DFT results

formula & case & method & Bader charge of the reacting W atom at the transition state [e] & Bader charge of the reacting Mo atom at the transition state [e] & Bader charge of the reacting Br atom at the transition state [e] \\
\hline
clean W(110) & reaction MoO2Br2 → MoO2Br* + Br* at a full inhibitor layer of (dimethylamino)trimethylsilane (bound by SiMe3(NMe2) → SiC5H14N* + ½ H2; 2.0 per nm²), 1.48 nm² supercell & r2SCAN+rVV10 & 0.36 & 0.94 & -0.55 \\